Calculated properties

- AlGa3S2Se4 in Cm: HSE06 (remark: doubtful: it includes the strain energy of another functional's geometry) excess enthalpy over a mechanical mixture of I41md Ga2SSe2 and I41md Al2SSe2 1.279 meV per atom